First-principles data

Within PBEsol+U, Ni₂DySi₂ (I4/mmm) is found to have a net magnetic moment of 1.0 μB per atom.